Calculated properties

Compound, Method, Remark, Computed slab Eg [eV]
amorphous-SiO2/mostly crystalline HfO2 interface with an oxide layer of Ce and Nb in a 75:25 ratio, r2SCAN with HSE06's opening, a learned potential made the glass, 2.620